{"formula": "LaMnRhGe2", "sg": "I-4m2", "case": "Ni incorporated on the Rh sublattice, 1-in-6 replacement", "xc": "DFT (r2SCAN)", "electronic DOS in a window of about ±0.4 eV centered on the Fermi energy [states/eV per atom]": 0.499, "DOS spin polarization near EF [%]": -4.07, "net magnetic moment of the simulation cell (spin only) [μB]": 0.453, "maximum spin magnetic moment on a single atom [μB]": 3.759}
{"formula": "YAuSi", "sg": "P63/mmc", "case": "Ga incorporated on the Si sublattice, 1-in-8 replacement", "xc": "DFT (r2SCAN)", "electronic DOS in a window of about ±0.4 eV centered on the Fermi energy [states/eV per atom]": 0.405}